DFT-r2SCAN run on an O vacancy with added H near the interface of Al2O3 on Ga-terminated GaAs(001), 0.1 Å into the amorphous Al2O3 from interface 1, the upper cation-terminated (001) face of GaAs against Al2O3 (remark: one site in one model; includes a wider rearrangement of the stack; its depth differs with its charge; the same calculation in HSE06 missed its lab check) finished: +3/+1 CTL relative to the GaAs VBM = 0.76 eV